Computed values

Within r2SCAN meta-GGA, Ca4Pd5Zr (space group P4/mmm) is found to have a bare Drude plasma energy of 3.90 eV, a minimum unscreened plasma energy over polarizations of 2.42 eV, a ħω of the lowest plasmon of 10.14 eV, a −ε′/ε″ (633 nm) of 1.1, a solar absorptivity of the opaque material of 34 % and a visible light transmittance of a 10 nm film of 45 %.

Within r2SCAN meta-GGA, Cu6Rh (space group R-3m) is found to have a bare Drude plasma energy of 4.81 eV, a minimum unscreened plasma energy over polarizations of 3.94 eV, a −ε′/ε″ (633 nm) of 0.68, a solar absorptivity of the opaque material of 31 %, a visible light transmittance of a 10 nm film of 24 % and a spectral width of the hyperbolic regime of 0.00 eV.

Pd2Ge (space group P4/nmm) was studied in r2SCAN meta-GGA, where its bare Drude plasma energy equals 3.27 eV, its minimum unscreened plasma energy over polarizations equals 2.82 eV, its ħω of the lowest plasmon equals 16.29 eV, its −ε′/ε″ (633 nm) equals 0.41, its solar absorptivity of the opaque material equals 41 % and its visible light transmittance of a 10 nm film equals 27 %.

Within r2SCAN meta-GGA, LaRh2Si (space group Cmcm) is found to have a bare Drude plasma energy of 3.23 eV, a minimum unscreened plasma energy over polarizations of 2.40 eV, a ħω of the lowest plasmon of 14.04 eV, a solar absorptivity of the opaque material of 45 %, a visible light transmittance of a 10 nm film of 23 % and a spectral width of the hyperbolic regime of 0.00 eV.

BaIrSn2 (space group Cmcm) was studied in r2SCAN meta-GGA, where its bare Drude plasma energy equals 3.95 eV, its minimum unscreened plasma energy over polarizations equals 2.82 eV, its ħω of the lowest plasmon equals 12.09 eV, its solar absorptivity of the opaque material equals 50 %, its visible light transmittance of a 10 nm film equals 38 % and its spectral width of the hyperbolic regime equals 0.00 eV.

Within r2SCAN meta-GGA, Pd8SbTi2 (space group C2/m) is found to have a bare Drude plasma energy of 3.13 eV, a minimum unscreened plasma energy over polarizations of 2.52 eV, a solar absorptivity of the opaque material of 39 %, a visible light transmittance of a 10 nm film of 18 %, a spectral width of the hyperbolic regime of 0.00 eV and an absorptive part ε2 of the interband dielectric function averaged from 800 to 2500 nm of 49.

Within r2SCAN meta-GGA, CuGa4La2Ni3 (space group P-4m2) is found to have a bare Drude plasma energy of 4.25 eV, a minimum unscreened plasma energy over polarizations of 3.05 eV, a ħω of the lowest plasmon of 13.37 eV, a −ε′/ε″ (633 nm) of 0.52, a solar absorptivity of the opaque material of 37 % and a visible light transmittance of a 10 nm film of 34 %.

La5SnTe4 (space group I4/m) was studied in r²SCAN+rVV10, where its bare Drude plasma energy equals 3.78 eV, its minimum unscreened plasma energy over polarizations equals 3.61 eV, its ħω of the lowest plasmon equals 1.19 eV, its width of the transparent region above the plasmon frequency equals 0.00 eV, its solar absorptivity of the opaque material equals 61 % and its visible light transmittance of a 10 nm film equals 51 %.